DFT results

HSEsol predicts that TiCu2 (space group Cmcm) has a density of states within about 0.2 eV of the Fermi level of 0.337 states/eV per atom, a spin polarisation near the Fermi level of -7.03 % and a largest spin moment on one atom of 0.898 μB. MGGAC gives AgNi2SbTe4 (space group I-42m) a density of states within about 0.2 eV of the Fermi level of 0.719 states/eV per atom. rev-vdW-DF2 predicts that stannic selenide (SnSe2) (space group R-3m) (+3% uniaxial strain along [11-20]) has a density of states within about 0.2 eV of the Fermi level of 0.216 states/eV per atom, a mean Fermi velocity of 2.605 10⁵ m/s, an energy relative to the unstrained cell of 5.636 meV/atom and a uniaxial stress, positive in tension of 2.141 GPa. r²SCAN gives Sc4CoPd2Zn (space group R-3m) a density of states within about 0.2 eV of the Fermi level of 0.574 states/eV per atom, a shear modulus (Hill average) of 43.41 GPa, a Young's modulus (Hill average) of 115.1 GPa, an elastic constant C11 of 167.6 GPa, an elastic constant C12 of 86.24 GPa and an elastic constant C13 of 79.71 GPa. r²SCAN predicts that TiV2NiSi2 (space group R-3m) (-1.5% biaxial strain in the (0001) plane) (remark: doubtful: the average over energy may be far from the value at the Fermi level itself, and can even change the other way) has a density of states within about 0.2 eV of the Fermi level of 0.806 states/eV per atom. vdW-DF3-opt1 predicts that Ti2AlN (space group P63/mmc) (+1.5% biaxial strain in the (11-20) plane) has a density of states within about 0.2 eV of the Fermi level of 0.480 states/eV per atom. OFR2 gives WCuAl (space group Imma) a density of states within about 0.2 eV of the Fermi level of 0.308 states/eV per atom. r²SCAN gives PtPd4Cu3 (space group Pmmm) a density of states within about 0.2 eV of the Fermi level of 0.798 states/eV per atom. rev-vdW-DF2 gives TaCo2Ni (space group I-4m2) a density of states within about 0.2 eV of the Fermi level of 0.851 states/eV per atom, a mean Fermi velocity of 2.269 10⁵ m/s, a spin polarisation near the Fermi level of -47.96 % and a largest spin moment on one atom of 0.911 μB. GGA-PBEsol predicts that BaPb5 (space group P6/mmm) (on the lattice of BaSn5) (remark: doubtful) has a density of states within about 0.2 eV of the Fermi level of 0.428 states/eV per atom. LDA predicts that dinickel boride (Ni2B) (space group I4/mcm) has a density of states within about 0.2 eV of the Fermi level of 0.607 states/eV per atom. WC predicts that ScInTe2 (space group P-3m1) has a density of states within about 0.2 eV of the Fermi level of 0.160 states/eV per atom, a mean Fermi velocity of 5.450 10⁵ m/s, a shear modulus (Hill average) of 19.66 GPa, a Young's modulus (Hill average) of 50.21 GPa, an elastic constant C11 of 60.04 GPa and an elastic constant C12 of 24.25 GPa. SOGGA11 gives chromium(III) phosphide (CrP) (space group I4_1md) (on the lattice of VP) a density of states within about 0.2 eV of the Fermi level of 0.966 states/eV per atom, a mean Fermi velocity of 1.997 10⁵ m/s and a largest spin moment on one atom of 0.569 μB. BLYP predicts that Co3Cu3Sn2 (space group Pmmm) has a density of states within about 0.2 eV of the Fermi level of 0.920 states/eV per atom, a spin polarisation near the Fermi level of -43.36 % and a largest spin moment on one atom of 0.704 μB. v2-sregTM predicts that Hf2In2C (space group R-3m) has a density of states within about 0.2 eV of the Fermi level of 0.362 states/eV per atom. GGA-PBEsol gives Sn7C (space group Pm) a density of states within about 0.2 eV of the Fermi level of 0.224 states/eV per atom. optB86b-vdW predicts that TiZrCN (space group P4mm) has a density of states within about 0.2 eV of the Fermi level of 0.263 states/eV per atom. HSE06 predicts that Zr2Ru3PtSi2Ge (space group Amm2) (remark: doubtful: the average over energy may be far from the value at the Fermi level itself, and can even change the other way) has a density of states within about 0.2 eV of the Fermi level of 0.400 states/eV per atom. HSE06 gives La4RuZn3 (space group Pmm2) a density of states within about 0.2 eV of the Fermi level of 0.803 states/eV per atom. rVV10 gives SnReS4 (space group C2/m) (on the lattice of SnReSe4) a density of states within about 0.2 eV of the Fermi level of 0.612 states/eV per atom, a spin polarisation near the Fermi level of 45.23 % and a largest spin moment on one atom of 0.756 μB. r2SCAN+rVV10 gives Rh4Zn3Sn (space group I4/mmm) a density of states within about 0.2 eV of the Fermi level of 0.295 states/eV per atom. vdW-DF-cx gives NiAu4 (space group Immm) (on the lattice of PdAu4) a density of states within about 0.2 eV of the Fermi level of 0.620 states/eV per atom. GGA-PBEsol gives W2VCo2Si4 (space group P3m1) a density of states within about 0.2 eV of the Fermi level of 0.317 states/eV per atom. LDA gives CuHf (space group Pm-3m) a density of states within about 0.2 eV of the Fermi level of 1.340 states/eV per atom, a mean Fermi velocity of 2.823 10⁵ m/s and a largest spin moment on one atom of 0.000 μB.